compound	space group	system	method	result
Zr4AsTe5	Cm	-	r2SCAN+rVV10	volume 27.4 Å³ per atom
C3Ti2Zr2	C2/m, no. 12	(001) surface plane	DFT-r2SCAN	surface energy 2.15 J/m²
O4S3Y4	Amm2, no. 38	(101) surface plane	DFT-r2SCAN	surface energy 0.99 J/m²
Bi2TeO6	C2/c	-	DFT-HSE06	volume 16.1 Å³ per atom